{"formula": "Ac2OTe2", "sg": "No. 72", "xc": "r²SCAN+rVV10", "V_zz(Ac) [×10²¹ V/m²]": 35.4, "(V_xx − V_yy)/V_zz at the Ac site": 0.48, "V_zz(O) [×10²¹ V/m²]": 0.80, "(V_xx − V_yy)/V_zz at the O site": 0.43, "size of the O NMR quadrupolar coupling C_Q [MHz]": 0.496, "position of the highest-frequency peak in the oxygen NQR spectrum [MHz]": 0.144}
{"formula": "Y2MgCBi", "sg": "P4/mmm", "xc": "r2SCAN", "V_zz(Y) [×10²¹ V/m²]": -22.9, "(V_xx − V_yy)/V_zz at the Y site": 0.07, "V_zz(Mg) [×10²¹ V/m²]": -5.06, "(V_xx − V_yy)/V_zz at the Mg site": 0.00, "size of the Mg NMR quadrupolar coupling C_Q [MHz]": 24.3, "position of the highest-frequency peak in the magnesium NQR spectrum [MHz]": 7.30}
{"formula": "Zr3Co2CuAl3", "sg": "No. 189", "xc": "r2SCAN", "V_zz(Al) [×10²¹ V/m²]": 1.56, "(V_xx − V_yy)/V_zz at the Al site": 0.69, "size of the Al NMR quadrupolar coupling C_Q [MHz]": 5.54, "position of the highest-frequency peak in the aluminum NQR spectrum [MHz]": 1.54}
{"formula": "Pd4SnTe", "sg": "No. 63", "xc": "r2SCAN", "V_zz(Sn) [×10²¹ V/m²]": 5.68, "(V_xx − V_yy)/V_zz at the Sn site": 0.10, "V_zz(Te) [×10²¹ V/m²]": 7.16, "(V_xx − V_yy)/V_zz at the Te site": 0.37}
{"formula": "Ca2NiPt4Sn3", "sg": "No. 115", "xc": "r2SCAN", "V_zz(Ca) [×10²¹ V/m²]": 2.44, "(V_xx − V_yy)/V_zz at the Ca site": 0.05, "size of the Ca NMR quadrupolar coupling C_Q [MHz]": 2.41, "position of the highest-frequency peak in the calcium NQR spectrum [MHz]": 0.516, "V_zz(Ni) [×10²¹ V/m²]": -3.60, "(V_xx − V_yy)/V_zz at the Ni site": 0.00}
{"formula": "Rb2HfSb2O6", "sg": "No. 12", "xc": "r²SCAN+rVV10", "V_zz(Rb) [×10²¹ V/m²]": 5.80, "(V_xx − V_yy)/V_zz at the Rb site": 0.02, "size of the Rb NMR quadrupolar coupling C_Q [MHz]": 18.7, "position of the highest-frequency peak in the rubidium NQR spectrum [MHz]": 9.36, "V_zz(Hf) [×10²¹ V/m²]": 5.38, "(V_xx − V_yy)/V_zz at the Hf site": 0.09}
{"formula": "Cs3As2Br6Cl3", "sg": "No. 164", "xc": "r²SCAN+rVV10", "V_zz(As) [×10²¹ V/m²]": -3.41, "(V_xx − V_yy)/V_zz at the As site": 0.00, "size of the As NMR quadrupolar coupling C_Q [MHz]": 25.7, "position of the highest-frequency peak in the arsenic NQR spectrum [MHz]": 12.8, "V_zz(Br) [×10²¹ V/m²]": 41.7, "(V_xx − V_yy)/V_zz at the Br site": 0.01}
{"formula": "La3AlVSe7", "sg": "No. 173", "xc": "r²SCAN+rVV10", "V_zz(La) [×10²¹ V/m²]": -9.29, "(V_xx − V_yy)/V_zz at the La site": 0.65, "size of the La NMR quadrupolar coupling C_Q [MHz]": 46.3, "position of the highest-frequency peak in the lanthanum NQR spectrum [MHz]": 9.47, "V_zz(Al) [×10²¹ V/m²]": 0.058, "(V_xx − V_yy)/V_zz at the Al site": 0.00}
{"formula": "Sr2Ir3Sb4", "sg": "No. 69", "xc": "r2SCAN", "V_zz(Sr) [×10²¹ V/m²]": 5.06, "(V_xx − V_yy)/V_zz at the Sr site": 0.23, "size of the Sr NMR quadrupolar coupling C_Q [MHz]": 37.3, "position of the highest-frequency peak in the strontium NQR spectrum [MHz]": 6.20, "V_zz(Sb) [×10²¹ V/m²]": -22.7, "(V_xx − V_yy)/V_zz at the Sb site": 0.15}
{"formula": "KAgPuBr6", "sg": "P-31c", "xc": "r²SCAN+U", "V_zz(Br) [×10²¹ V/m²]": -12.3, "(V_xx − V_yy)/V_zz at the Br site": 0.77, "size of the Br NMR quadrupolar coupling C_Q [MHz]": 91.8, "position of the highest-frequency peak in the bromine NQR spectrum [MHz]": 50.2}
{"formula": "BaHgGa2Cl8", "sg": "No. 148", "xc": "r²SCAN+rVV10", "V_zz(Ba) [×10²¹ V/m²]": 1.30, "(V_xx − V_yy)/V_zz at the Ba site": 0.00, "size of the Ba NMR quadrupolar coupling C_Q [MHz]": 7.42, "position of the highest-frequency peak in the barium NQR spectrum [MHz]": 3.71, "V_zz(Ga) [×10²¹ V/m²]": -5.76, "(V_xx − V_yy)/V_zz at the Ga site": 0.00}
{"formula": "Y12Ni6Pt", "sg": "No. 204", "xc": "r2SCAN", "V_zz(Y) [×10²¹ V/m²]": -3.04, "(V_xx − V_yy)/V_zz at the Y site": 0.73, "V_zz(Ni) [×10²¹ V/m²]": 5.58, "(V_xx − V_yy)/V_zz at the Ni site": 0.99, "size of the Ni NMR quadrupolar coupling C_Q [MHz]": 21.9, "position of the highest-frequency peak in the nickel NQR spectrum [MHz]": 12.6}
{"formula": "Sc2Pt4GaAl", "sg": "No. 123", "xc": "r2SCAN", "V_zz(Ga) [×10²¹ V/m²]": 0.28, "(V_xx − V_yy)/V_zz at the Ga site": 0.00, "size of the Ga NMR quadrupolar coupling C_Q [MHz]": 1.15, "position of the highest-frequency peak in the gallium NQR spectrum [MHz]": 0.574, "V_zz(Al) [×10²¹ V/m²]": 0.02}
{"formula": "C6H15Cl2N", "sg": "P-1", "xc": "r²SCAN+rVV10", "V_zz(N) [×10²¹ V/m²]": -2.85, "(V_xx − V_yy)/V_zz at the N site": 0.23, "size of the N NMR quadrupolar coupling C_Q [MHz]": 1.41, "position of the highest-frequency peak in the nitrogen NQR spectrum [MHz]": 1.14}
{"formula": "Pb6MoO6(BO3)2", "sg": "No. 63", "xc": "r²SCAN+rVV10", "V_zz(Mo) [×10²¹ V/m²]": 3.59, "(V_xx − V_yy)/V_zz at the Mo site": 0.30, "size of the Mo NMR quadrupolar coupling C_Q [MHz]": 1.91, "position of the highest-frequency peak in the molybdenum NQR spectrum [MHz]": 0.562, "V_zz(B) [×10²¹ V/m²]": 2.66, "(V_xx − V_yy)/V_zz at the B site": 0.10}
{"formula": "ZnSeO4·H2O", "sg": "C2/c", "xc": "r2SCAN", "V_zz(Zn) [×10²¹ V/m²]": 3.52, "(V_xx − V_yy)/V_zz at the Zn site": 0.15, "size of the Zn NMR quadrupolar coupling C_Q [MHz]": 10.4, "position of the highest-frequency peak in the zinc NQR spectrum [MHz]": 3.10, "V_zz(H) [×10²¹ V/m²]": 3.10, "(V_xx − V_yy)/V_zz at the H site": 0.08}
{"formula": "Ta4GeC2As", "sg": "No. 187", "xc": "r2SCAN", "V_zz(As) [×10²¹ V/m²]": -1.07, "(V_xx − V_yy)/V_zz at the As site": 0.00, "size of the As NMR quadrupolar coupling C_Q [MHz]": 8.01, "position of the highest-frequency peak in the arsenic NQR spectrum [MHz]": 4.00}
{"formula": "Nb4Ga2CN", "sg": "No. 164", "xc": "r2SCAN", "V_zz(Ga) [×10²¹ V/m²]": -13.8, "(V_xx − V_yy)/V_zz at the Ga site": 0.00, "size of the Ga NMR quadrupolar coupling C_Q [MHz]": 56.9, "position of the highest-frequency peak in the gallium NQR spectrum [MHz]": 28.5, "V_zz(C) [×10²¹ V/m²]": 0.28, "(V_xx − V_yy)/V_zz at the C site": 0.00}
{"formula": "BaCo6S8", "sg": "No. 148", "xc": "r2SCAN", "V_zz(Ba) [×10²¹ V/m²]": -8.53, "(V_xx − V_yy)/V_zz at the Ba site": 0.02, "size of the Ba NMR quadrupolar coupling C_Q [MHz]": 48.7, "position of the highest-frequency peak in the barium NQR spectrum [MHz]": 24.3, "V_zz(Co) [×10²¹ V/m²]": -3.13, "(V_xx − V_yy)/V_zz at the Co site": 0.29}
{"formula": "Ca3Zn4Ga2", "sg": "No. 12", "xc": "r2SCAN", "V_zz(Ga) [×10²¹ V/m²]": 4.46, "(V_xx − V_yy)/V_zz at the Ga site": 0.18, "size of the Ga NMR quadrupolar coupling C_Q [MHz]": 18.4, "position of the highest-frequency peak in the gallium NQR spectrum [MHz]": 9.26}
{"formula": "TiNbAlC", "sg": "P-3m1", "xc": "r2SCAN", "V_zz(Ti) [×10²¹ V/m²]": 2.67, "(V_xx − V_yy)/V_zz at the Ti site": 0.00, "size of the Ti NMR quadrupolar coupling C_Q [MHz]": 15.9, "position of the highest-frequency peak in the titanium NQR spectrum [MHz]": 3.42, "V_zz(Nb) [×10²¹ V/m²]": 3.40, "(V_xx − V_yy)/V_zz at the Nb site": 0.00}
{"formula": "Hf3Co7Ni2", "sg": "No. 166", "xc": "r2SCAN", "V_zz(Ni) [×10²¹ V/m²]": -0.51, "(V_xx − V_yy)/V_zz at the Ni site": 0.00, "size of the Ni NMR quadrupolar coupling C_Q [MHz]": 1.98, "position of the highest-frequency peak in the nickel NQR spectrum [MHz]": 0.989}
{"formula": "Ta2Al4C5", "sg": "R-3m", "xc": "r2SCAN", "V_zz(Ta) [×10²¹ V/m²]": -2.10, "(V_xx − V_yy)/V_zz at the Ta site": 0.00, "size of the Ta NMR quadrupolar coupling C_Q [MHz]": 161, "position of the highest-frequency peak in the tantalum NQR spectrum [MHz]": 34.5}
{"formula": "ZrTaMnRu", "sg": "No. 99", "xc": "r2SCAN", "V_zz(Ru) [×10²¹ V/m²]": -0.01}